Computed values

With DFT-r2SCAN, we obtain for triclinic NaPTeO5 (space group P-1, No. 2) an energy offset between the first and second valence bands of 0.23 eV.
With DFT-r2SCAN, we obtain for orthorhombic BaSiN2 (space group Cmce, No. 64) an energy offset between the first and second valence bands of 0.19 eV.
Calculations on monoclinic CuScW2O8 (space group C2/c, No. 15) with DFT-r2SCAN yield an energy offset between the first and second valence bands of 0.00 eV.
With r²SCAN+rVV10, we obtain for triclinic Cs2Li2SiS4 (space group P-1, No. 2) an energy offset between the first and second valence bands of 0.04 eV.